Computed values

* TaNbMo$_2$C$_3$ [R3m, No. 160]: PET-MAD-S 1.6 (machine-learned potential) G$_{VRH}$ 114.9 GPa, isotropic Young's modulus in the Voigt–Reuss–Hill (VRH) scheme 299.3 GPa, elastic stiffness constant C$_{11}$ 417.7 GPa, elastic stiffness constant C$_{12}$ 150.5 GPa, elastic stiffness constant C$_{13}$ 183.1 GPa, elastic stiffness constant C$_{33}$ 408.3 GPa
* RbNaS [P4/nmm, No. 129], +1% uniaxial strain along [001], other dimensions held: LDA strain energy E$_s$ 0.321 meV per atom, uniaxial stress (tension positive) 0.389 GPa
* TiV2Ir [F-43m]: vdW-DF-cx E$_{form}$ -0.5 eV/atom
* TiNH [F$\bar{4}$3m, No. 216]: r²SCAN (remark: without LO-TO splitting) highest optical phonon frequency at Γ 1128 cm-1
* Nb$_2$AlSb$_3$ [P$\bar{4}$m2, No. 115]: rSCAN near-Fermi-level density of states (DOS, window half-width ≈ 0.2 eV) 0.213 states/eV per atom
* CuAgSb [P4/nmm, No. 129]: PET-OMat-S (machine-learned potential) lowest ω$_{opt}$(Γ) (< 0 if imaginary) 58.74 cm-1
* CaRhCu$_4$ [F$\bar{4}$3m, No. 216]: vdW-DF3-opt2 E$_{form}$ -0.1 eV/atom
* Sn$_2$GePb$_5$ [Pm, No. 6], +1.5% biaxial strain in the (001) plane: PBEsol calculated band-gap energy 0.0 eV